Within r²SCAN, TiAlSi (space group Pm, no. 6) is found to have an average DOS within approximately ±0.4 eV of the Fermi level of 0.457 states/eV per atom and a mixing energy relative to TiSi₂ and TiAl₂ in the Cmcm structure of -28.13 meV atom⁻¹.

Within GGA-PBE, CuZnH₃ (space group Pm3̄m, no. 221) is found to have an average DOS within approximately ±0.4 eV of the Fermi level of 0.217 states/eV per atom, a second-order elastic constant C11 of 59.20 GPa, a second-order elastic constant C12 of 76.05 GPa and a second-order elastic constant C44 of -41.30 GPa.

Within GGA-PBE, TiNbSi₄ (space group F222, no. 22) is found to have an average DOS within approximately ±0.4 eV of the Fermi level of 0.278 states/eV per atom.

Ta₂NbN₃ (space group P6̄2c, no. 190) was studied in GGA-PBEsol, where its average DOS within approximately ±0.4 eV of the Fermi level equals 0.122 states/eV per atom.